First-principles data

Calculations on CF3SH → CF3 + SH (gas phase) (parent molecule: trifluoromethanethiol) with ωB97M-V//ωB97X-D3(BJ) (remark: not checked against measurements) yield a bond dissociation energy at 0 K of 3.35 eV. Calculations on the gas-phase dissociation Al(tBu)Cl2 → AlCl2 + tBu with CCSD(T)//ωB97X-D3(BJ) (remark: not checked against measurements) yield a bond dissociation energy at 0 K of 3.07 eV. Calculations on Pt(CO)4 → Pt(CO)3 + CO (gas phase) with B2GP-PLYP-D3(BJ)//ωB97X-D3(BJ) (remark: not checked against measurements) yield a bond dissociation energy at 0 K of 0.74 eV. With PBE0-D3(BJ)//ωB97X-D3(BJ), we obtain for the vapor-phase elimination of atomic H from InH2(AsH3) to give InH(AsH3) (remark: not checked against measurements) a bond dissociation energy at 0 K of 1.52 eV. With PBE0-D3(BJ)//ωB97X-D3(BJ), we obtain for TaO2(OH) → TaO2 + OH (gas phase) (remark: not checked against measurements) a bond dissociation energy at 0 K of 4.80 eV. Calculations on the gas-phase dissociation Ru(cod)(CO)3 → Ru(CO)3 + cod (cod: 1,5-cyclooctadiene) with ωB97M-V//ωB97X-D3(BJ) (remark: not checked against measurements) yield a bond dissociation energy at 0 K of 2.50 eV. Calculations on the gas-phase dissociation Ru(allyl)Br(CO) → RuBr(CO) + allyl with ωB97M-V//ωB97X-D3(BJ) (remark: not checked against measurements; a ground state's spin is unsure) yield a bond dissociation energy at 0 K of 3.16 eV. With r²SCAN-D4//ωB97X-D3(BJ), we obtain for the gas-phase dissociation MoCp(CO)2 → MoCp(CO) + CO (remark: not checked against measurements; a ground state's spin is unsure) a bond dissociation energy at 0 K of 2.37 eV. With CCSD(T)//ωB97X-D3(BJ), we obtain for the gas-phase dissociation (CH2SiH2)2 → C2H7Si2 (SMILES [CH]1[SiH2]C[SiH2]1) + H (parent molecule: 1,3-disilacyclobutane) (remark: not checked against measurements) a bond dissociation energy at 0 K of 4.18 eV. With r²SCAN-D4//ωB97X-D3(BJ), we obtain for the vapor-phase elimination of atomic O from InOBr to give InBr (remark: not checked against measurements) a bond dissociation energy at 0 K of 2.42 eV. With CCSD(T)//ωB97X-D3(BJ), we obtain for the gas-phase dissociation As(tBu)Cl2 → As(tBu)Cl + Cl (remark: not checked against measurements) a bond dissociation energy at 0 K of 3.33 eV. Calculations on ReO3(NH2) → ReO3 + NH2 (gas phase) with B2GP-PLYP-D3(BJ)//ωB97X-D3(BJ) (remark: not checked against measurements) yield a bond dissociation energy at 0 K of 4.11 eV. With CCSD(T)//ωB97X-D3(BJ), we obtain for the gas-phase dissociation Ru(CO)(CNMe) → Ru(CO) + CNMe (CNMe: methyl isocyanide) (remark: not checked against measurements; some of this molecule's thresholds have a large triples correction; a ground state's spin is unsure) a bond dissociation energy at 0 K of 1.98 eV. Calculations on the gas-phase dissociation ZrCl4(py) → ZrCl4 + pyridine (py: pyridine) with PBE0-D3(BJ)//ωB97X-D3(BJ) (remark: not checked against measurements) yield a bond dissociation energy at 0 K of 0.96 eV. With ωB97M-V//ωB97X-D3(BJ), we obtain for the vapor-phase elimination of atomic F from C2F4 to give C2F3 (parent molecule: tetrafluoroethylene) (remark: not checked against measurements) a bond dissociation energy at 0 K of 5.50 eV. With r²SCAN-D4//ωB97X-D3(BJ), we obtain for the gas-phase dissociation ZnMe(SiH3) → ZnMe + SiH3 (remark: not checked against measurements) a bond dissociation energy at 0 K of 2.82 eV.